DFT results

Task: estimate the SOGGA11 result for Sb_{Se} (site 3 of 3) in monoclinic ordered SiS0.5Se1.5 (Cm, #8) (1 out of 18).
Answer: net magnetic moment of the simulation cell (spin only) 1 μ_B and largest local magnetic moment (spin contribution) 0.253 μ_B

Task: estimate the DFT (PBEsol) result for B_{O} in cubic MgO2 (Pa-3, #205) (doped with 12.5% boron).
Answer: net magnetic moment of the simulation cell (spin only) 1 μ_B and largest local magnetic moment (spin contribution) 0.120 μ_B

Q: What does DFT (PBEsol) give for Cl_{Se} (site 2 of 3) in triclinic Rb2Sb2SSe3 (P1, #1) (1 out of 12)?
A: The net magnetic moment of the simulation cell (spin only) is 1 μ_B and the largest local magnetic moment (spin contribution) is 0.273 μ_B.

Task: estimate the DFT (PBEsol) result for Fe_{Ga} in wurtzite GaP (P63mc, #186) (1 out of 18).
Answer: net magnetic moment of the simulation cell (spin only) 3 μ_B and largest local magnetic moment (spin contribution) 2.356 μ_B

Task: estimate the PBEsol+SOC result for Ti substituting for W in CaWO4 (C2/c) (1 in 4).
Answer: net magnetic moment of the simulation cell (spin only) 1.999 μ_B, largest local magnetic moment (spin contribution) 0.496 μ_B and maximum absolute site-resolved orbital moment m_orb 0.004 μ_B

Task: estimate the TM result for v_{Na}[0] in cubic IrCaNaH6 (F-43m, #216) (supercell size: 72 atoms).
Answer: net magnetic moment of the simulation cell (spin only) 0.999 μ_B and largest local magnetic moment (spin contribution) 0.192 μ_B

Task: estimate the r2SCAN meta-GGA result for Pt_{Mo} in tetragonal MoLa2O6 (I41/acd, #142) (1 out of 4).
Answer: net magnetic moment of the simulation cell (spin only) 2 μ_B and largest local magnetic moment (spin contribution) 0.569 μ_B

Q: What does DFT (PBEsol) give for v_{F}[0] (site 3 of 3) in orthorhombic Sc2CsF7 (Cmmm, #65) (supercell size: 30 atoms)?
A: The net magnetic moment of the simulation cell (spin only) is 1 μ_B and the largest local magnetic moment (spin contribution) is 0.133 μ_B.

Task: estimate the DFT (PBEsol) result for a neutral N vacancy in RbVN2 (Fd-3m) (32-atom cell) (remark: doubtful).
Answer: net magnetic moment of the simulation cell (spin only) 0.397 μ_B and largest local magnetic moment (spin contribution) 0.052 μ_B

Task: estimate the r2SCAN meta-GGA result for Cr_{P}[0] in triclinic VCrP2O8F2 (P-1, #2) (supercell size: 28 atoms).
Answer: net magnetic moment of the simulation cell (spin only) 7 μ_B and largest local magnetic moment (spin contribution) 2.462 μ_B

Task: estimate the BLYP result for Ag_{Ca} in lime (CaO) (1 out of 27).
Answer: net magnetic moment of the simulation cell (spin only) 1 μ_B and largest local magnetic moment (spin contribution) 0.295 μ_B

Q: What does DFT (PBEsol) give for Cl_{Se} in trigonal Ag3RbSe2 (P-3m1, #164) (1 out of 12)?
A: The net magnetic moment of the simulation cell (spin only) is 1 μ_B and the largest local magnetic moment (spin contribution) is 0.161 μ_B.

Q: What does vdW-DF2 give for Pb substituting for Ga (site 4 of 4) in Ga4BNP4 (R3m) (1 in 12) (remark: doubtful: the moment doesn't fit the electron count, so bands are partly filled on this k-mesh)?
A: The net magnetic moment of the simulation cell (spin only) is 0.751 μ_B and the largest local magnetic moment (spin contribution) is 0.155 μ_B.

Task: estimate the r2SCAN meta-GGA result for v_{P}[0] (site 2 of 8) in monoclinic AlGa4In3P8 (Pm, #6) (supercell size: 32 atoms) (remark: doubtful: the moment doesn't fit the electron count, so bands are partly filled on this k-mesh).
Answer: net magnetic moment of the simulation cell (spin only) 0.770 μ_B and largest local magnetic moment (spin contribution) 0.099 μ_B

Q: What does rVV10 give for Mn substituting for Hf in 1T-HfSe2 (P-3m1) (1 in 9)?
A: The net magnetic moment of the simulation cell (spin only) is 3 μ_B and the largest local magnetic moment (spin contribution) is 3.030 μ_B.

Task: estimate the PBEsol+D3(BJ) result for O_{N} (3-fold site) in orthorhombic SrN6 (Fddd, #70) (1 out of 36).
Answer: net magnetic moment of the simulation cell (spin only) 1 μ_B and largest local magnetic moment (spin contribution) 0.360 μ_B